Calculated properties

Q: What does r2SCAN+rVV10 give for the reaction [C2H3O2]* + Mo(PhEt)2 → [C2H3O2]Mo(PhEt)* + PhEt (Mo(PhEt)2 = bis(ethylbenzene)molybdenum) at a full inhibitor layer of acetic acid (bound by AcOH + NH2* → C2H3O2* + NH3; 4.3 per nm²), less one molecule per cell, on amorphous Si₃N₄ surface with 4.3 NH₂ nm⁻² and 4.3 NH nm⁻² (lateral cell area: 1.16 nm²) (remark: not checked against measurements; from a constrained structure, not a true saddle; its edge-sharing tetrahedra may be unusually reactive; one patch of a glass that a learned potential made; the constraint may raise the top; the slab has a lower form)?
A: The saddle-point energy relative to the isolated reactants is 0.85 eV and the activation barrier relative to the adsorbed state is 1.92 eV.

Task: estimate the transition-state theory on r2SCAN+rVV10 result for a single Mg adatom on Cu(100) (remark: this method missed its lab check on barriers).
Answer: surface-diffusion hop rate per path, lowest-barrier direction, 25 °C 7.4e+07 s⁻¹, surface-diffusion hop rate per path, lowest-barrier direction, 100 °C 6.7e+08 s⁻¹, surface-diffusion hop rate per path, lowest-barrier direction, 250 °C 8.1e+09 s⁻¹ and surface-diffusion hop rate per path, lowest-barrier direction, 400 °C 3.3e+10 s⁻¹

Task: estimate the B2GP-PLYP-D3(BJ)//ωB97X-D3(BJ) result for the gas-phase dissociative ionization e⁻ + GaMe2(iBu) → GaMe2⁺ + iBu + 2 e⁻ (remark: not checked against measurements).
Answer: minimum energy thermochemically required for the reaction at 0 K 8.96 eV

Task: estimate the optB88-vdW//rev-vdW-DF2 result for surface-bound SiCl₂I₂ on silicon-terminated NiSi₂(111) (remark: the same calculation in rev-vdW-DF2 missed its lab check).
Answer: surface binding energy of the adsorbate, Eb (negative if bound) -0.73 eV and formation energy w.r.t. HCl(g) + SiH₄(g) + HI(g) + H₂(g) -3.68 eV

Task: estimate the DFT-r2SCAN result for P located at the Σ5 (001) twist grain boundary of fcc Rh (solute concentration at the boundary of 1 atom/0.72 nm²) (remark: this method missed its lab check).
Answer: segregation energy at the preferred site with respect to the substitutional position in bulk Rh (negative = exothermic) -1.27 eV

Q: What does DFT-r2SCAN give for polar orthorhombic ZrO₂ (space group 29) with cation-site Co at 6.25% and compensating O vacancies on 3.12% of the O sublattice (0 GPa, Zr₃₀Co₂O₆₂ quasirandom supercell, single configuration) (remark: not checked against measurements)?
A: The calculated band gap (counting any defect levels) is 2.10 eV.

Q: What does r2SCAN with a full core hole give for an O atom (of a hydroxyl; neighbours Zn at 1.94 Å (which has 4 O), In at 2.06 Å (5 O); H at 0.979 Å; 0.98 Å from the defect) at interstitial H (charge +1; as a hydroxyl; nearest metals Zn at 2.5 Å, Zn at 2.5 Å, Zn at 2.5 Å, In at 2.6 Å and In at 2.7 Å) in amorphous In-Ga-Zn oxide (In:Ga:Zn = 2:1:2) (1 eV broadening, energy scale calibrated to ZnO's measured peak) (remark: such values missed their lab check; a learned potential made the glass; the structure isn't a minimum in HSE06)?
A: The oxygen K-edge photoabsorption onset (defined by σ reaching 0.25 Mb) is 533.02 eV, the absorption-weighted mean photon energy ⟨E⟩ at the O K edge from 528 to 548 eV is 539.80 eV, the O K-edge XANES peak energy (peak 1 of 3) is 537.1 eV, the O K-edge absorption peak energy (2nd of 3 peaks) is 539.9 eV and the O K-edge XANES peak position (peak 3 of 3) is 543.0 eV.

Q: What does detailed balance with unit sticking on optB88-vdW//rev-vdW-DF2 give for Ni/Si-terminated NiSi(111) with adsorbed SiCl₃CH₃ (remark: the same calculation in rev-vdW-DF2 missed its lab check on binding energies)?
A: The lg(k_des/s⁻¹) at T = 200 °C is 10.8, the lg(k_des/s⁻¹) at T = 300 °C is 11.6 and the lg(k_des/s⁻¹) at T = 400 °C is 12.2.